Computed values

titanium self-diffusion along the symmetric [1-210] tilt grain boundary on the (10-12) plane in hcp Ti by PBEsol (remark: the same calculation in r2SCAN missed its lab check; not relaxed in its magnetic state) => migration barrier of the Ti vacancy (along [1-210]) 0.45 eV, migration barrier of the Ti vacancy (along [10-1-1]) 0.59 eV